First-principles data

Calculations on amorphous Zr–La–Al–Si–O (13.6 at.% Zr, 11.4 at.% La, 9.2 at.% Al, 2.6 at.% Si and 63.2 at.% O) with r2SCAN+rVV10 (remark: a learned potential made the glass) yield a density of 5.126 g/cm³, a Young's modulus of 107 GPa, a mean coordination of the cations of 5.99, a mean bond length of 2.191 Å and a formation energy of -3.56 eV/atom.